Formula; Case; Theory; Remark; Log10 of the rate constant of crossing the barrier in s⁻¹ (from the adsorbed state, 300 °C); Log10 of the rate constant of crossing the barrier in s⁻¹ (from the adsorbed state, 400 °C)
(101) face of α-cristobalite (SiO2) bearing 4.9 single silanols (≡Si–OH) per square nanometre; "reaction O-Ti(C5H5)(NMe2)2* + NH3 → O-Ti(C5H5)(NH2)(NMe2)* + HNMe2 (co-reactant's ligand exchange; following O-H* + TiCp(NMe2)3 → O-Ti(C5H5)(NMe2)2* + HNMe2; the grafted Ti is bonded to one O of the surface), cell area 1.63 nm²"; transition-state theory on r²SCAN+rVV10; "this method missed its lab check on barriers; a higher saddle may lie on the way"; 3.8; 4.9